HSE run on ordered InP0.125As0.75Sb0.125 in Fmm2 finished: computed widest gap near the Fermi level = 0.378 eV, computed gap between filled and empty levels = 0.378 eV
GGA-PBEsol run on In3 Zn2(100) slab in P4/mbm, 7.2 Å slab finished: density of states within about 0.2 eV of the Fermi level = 0.357 states/eV per atom
PET-OMat-S (machine-learned potential) run on Au2 Pt1 Sc4 Zn1 in R-3m finished: volume = 19.2 Å³ per atom
HSE run on Br1 P1 Zn2 in P-4m2, P_Zn^× defect, 32-atom simulation cell, with respect to the elemental phases (remark: doubtful: it includes the strain energy of another functional's geometry) finished: formation energy = 2.06 eV